DFT results

crystal, symmetry, system, theory, remark, result
VWO5, "I4mm, no. 107", -, DFT-PBEsol, -, density of states within about 0.2 eV of the Fermi energy 0.293 states/eV per atom
NaWO2, "R-3m, no. 166", -, optB88-vdW+U, -, density of states within about 0.2 eV of the Fermi energy 0.216 states/eV per atom; mean Fermi speed 7.037 10⁵ m/s
CoPt2Ni2Si4, "P3m1, no. 156", -, DFT (LDA), -, density of states within about 0.2 eV of the Fermi energy 0.483 states/eV per atom
Hf2CrN3, I4/mmm, -, TPSS, -, density of states within about 0.2 eV of the Fermi energy 0.353 states/eV per atom; spin polarisation of the electronic states near the Fermi level 9.40 %; largest atomic spin magnetic moment 2.599 μB
SiSn, Fm-3m, +1.5% biaxial strain in the (001) plane, DFT-PBE, -, density of states within about 0.2 eV of the Fermi energy 0.553 states/eV per atom; mean Fermi speed 12.47 10⁵ m/s; strain energy 5.821 meV atom⁻¹; average of the two in-plane principal stresses (tension taken as positive) 2.566 GPa
PtVSi, "P63/mmc, no. 194", -, DFT (LDA), -, density of states within about 0.2 eV of the Fermi energy 1.028 states/eV per atom; spin polarisation of the electronic states near the Fermi level 0.92 %; largest atomic spin magnetic moment 0.070 μB
AlB2-type yttrium diboride, "P6/mmm, no. 191", -, DFT-r2SCAN, -, density of states within about 0.2 eV of the Fermi energy 0.285 states/eV per atom; mean Fermi speed 6.529 10⁵ m/s
MnPTe3, "C2/m, no. 12", under biaxial strain of -2% in the (001) plane, rev-vdW-DF2, -, density of states within about 0.2 eV of the Fermi energy 0.462 states/eV per atom; largest atomic spin magnetic moment 2.339 μB; strain energy 5.061 meV atom⁻¹; average of the two in-plane principal stresses (tension taken as positive) -1.505 GPa
Sn2Si3Ge5, Cm, +2.4% biaxial strain in the (100) plane, DFT-PBE, doubtful, density of states within about 0.2 eV of the Fermi energy 0.025 states/eV per atom
Ba2MnHgS4, "P4/mmm, no. 123", under +1.5% shear between [100] and [001], DFT-PBE, -, density of states within about 0.2 eV of the Fermi energy 0.239 states/eV per atom; spin polarisation of the electronic states near the Fermi level -71.21 %; largest atomic spin magnetic moment 3.656 μB; strain energy 0.067 meV atom⁻¹; tangential stress 0.048 GPa
Pd3Bi2AlI2, "I-4m2, no. 119", -, r²SCAN+rVV10, -, density of states within about 0.2 eV of the Fermi energy 0.343 states/eV per atom
MoIrSi, "F-43m, no. 216", -, DFT-r2SCAN, -, density of states within about 0.2 eV of the Fermi energy 0.733 states/eV per atom; mean Fermi speed 3.828 10⁵ m/s
WTi2, I4/mmm, -, optB88-vdW, -, density of states within about 0.2 eV of the Fermi energy 1.692 states/eV per atom; mean Fermi speed 2.779 10⁵ m/s
Ca2LaTaN4, "I-4m2, no. 119", pressurized to 6 GPa, DFT-PBEsol, doubtful, density of states within about 0.2 eV of the Fermi energy 0.054 states/eV per atom
CdGa2As2, "Cmmm, no. 65", -, PBE+D3(BJ), doubtful, density of states within about 0.2 eV of the Fermi energy 0.405 states/eV per atom
FePtPdNi, Pmmm, at 16 GPa, DFT-PBEsol, -, density of states within about 0.2 eV of the Fermi energy 0.844 states/eV per atom; mean Fermi speed 3.091 10⁵ m/s; spin polarisation of the electronic states near the Fermi level -56.29 %; largest atomic spin magnetic moment 3.039 μB
LiAlPBr, "R3m, no. 160", -, PBEsol+SOC, -, density of states within about 0.2 eV of the Fermi energy 0.288 states/eV per atom; mean Fermi speed 2.429 10⁵ m/s
CdMg2CoO4, "Pm, no. 6", -, DFT-PBEsol, doubtful, density of states within about 0.2 eV of the Fermi energy 0.102 states/eV per atom; spin polarisation of the electronic states near the Fermi level -83.64 %
NbWO4, "Cmmm, no. 65", "+3% (001) biaxial strain, out-of-plane dimension fixed", PW91, -, density of states within about 0.2 eV of the Fermi energy 0.534 states/eV per atom
bismuth monoiodide (BiI), "Fm-3m, no. 225", -, LDA (VWN), -, density of states within about 0.2 eV of the Fermi energy 0.837 states/eV per atom; mean Fermi speed 10.32 10⁵ m/s
MnNbO2S2, "Pm, no. 6", pressurized to 8 GPa, PW91, -, density of states within about 0.2 eV of the Fermi energy 0.337 states/eV per atom; spin polarisation of the electronic states near the Fermi level 44.40 %; largest atomic spin magnetic moment 3.449 μB
Nb2TaCN2, "I4mm, no. 107", cell parameters taken from Nb2VCN2, MS2, -, density of states within about 0.2 eV of the Fermi energy 0.411 states/eV per atom
zirconium monochloride (ZrCl), -, "ultrathin sheet, biaxial in-plane strain ε = +0.8%", DFT (LDA), doubtful, density of states within about 0.2 eV of the Fermi energy 0.232 states/eV per atom
MnCoB2, "Pmn21, no. 31", uniaxial [100] strain of +1.6%, DFT (LDA), -, density of states within about 0.2 eV of the Fermi energy 0.568 states/eV per atom; spin polarisation of the electronic states near the Fermi level -44.27 %; largest atomic spin magnetic moment 1.574 μB